Computed values

Pt₃Cu₁₆Au₂Zn₃ [P1, no. 1], close dopant pair / r²SCAN / DOS within ~0.4 eV of E_F: 0.330 states/eV per atom
GeSi₁₅ [R3, no. 146], neutral vacant Si site (Va_Si) (site 1 of 7), 32-atom simulation cell / r²SCAN / DOS within ~0.4 eV of E_F: 0.166 states/eV per atom
ScZrSi [P4/nmm], neutral O interstitial, 24-atom cell / vdW-DF-C09 / DOS within ~0.4 eV of E_F: 0.719 states/eV per atom
LaYIn6 [P4/mmm], Tl substituting for In (next to 8 In, 2 La and 2 Y), 1 in 24 / r2SCAN+D3(BJ) / DOS within ~0.4 eV of E_F: 0.426 states/eV per atom
Sr2Rh4BiSb3 [C222], neutral Sr vacancy, 30-atom cell / r2SCAN+SOC / DOS within ~0.4 eV of E_F: 0.669 states/eV per atom
ZrTa2MoSi2 [Fmm2] / MS-PBEl / DOS within ~0.4 eV of E_F: 0.664 states/eV per atom
LaCuIrGe2 [I-4m2], Pd substituting for Ir, 1 in 5 / vdW-DF-C09 / DOS within ~0.4 eV of E_F: 0.604 states/eV per atom
Ba₃Fe₂ZnO₉ [P3̄m1, no. 164], K substitutional on Ba (K_Ba) (site 1 of 2), on 1 of 6 sublattice sites / r²SCAN / DOS within ~0.4 eV of E_F: 0.278 states/eV per atom / spin polarization near E_F: -49.72 % / net spin magnetic moment per cell: 13.4 Bohr magnetons / maximum local spin moment: 2.659 Bohr magnetons
ZnGaSnSb₃ [Imm2, no. 44], neutral Sn on the Ga site (Sn_Ga), 30-atom simulation cell / MS-B86bl (remark: doubtful) / DOS within ~0.4 eV of E_F: 0.157 states/eV per atom
YbCu₂ [I4₁/amd, no. 141] / r²SCAN / DOS within ~0.4 eV of E_F: 0.450 states/eV per atom
Ti4AuC2As [P-6m2], neutral As-on-Au antisite, 32-atom cell / r2SCAN+SOC / DOS within ~0.4 eV of E_F: 0.595 states/eV per atom
Rh₄SiP [R3̄m, no. 166], Se substitutional on P (Se_P), on 1 of 4 sublattice sites / HSE / DOS within ~0.4 eV of E_F: 0.337 states/eV per atom
NbW₃Se₅Te₃ [P1, no. 1], S substitutional on Se (S_Se) (site 5 of 5), on 1 of 10 sublattice sites / HSE / DOS within ~0.4 eV of E_F: 0.251 states/eV per atom
Ca₂CuGe₂ [C2/m, no. 12], Ta substitutional on Ca (Ta_Ca) (11-fold site), on 1 of 12 sublattice sites / r2SCAN+D3(BJ)-ATM / DOS within ~0.4 eV of E_F: 0.290 states/eV per atom
Ta₃NbRu₆ [Amm2, no. 38] / GGA-PBEsol / DOS within ~0.4 eV of E_F: 0.708 states/eV per atom / alloy formation enthalpy from the I4/mmm parent compounds Ta₂Ru₃ and Nb₂Ru₃: -0.158 meV per atom
Hf₃RhCoCuAl₃ [P6̄, no. 174] / DFT-LDA / DOS within ~0.4 eV of E_F: 0.437 states/eV per atom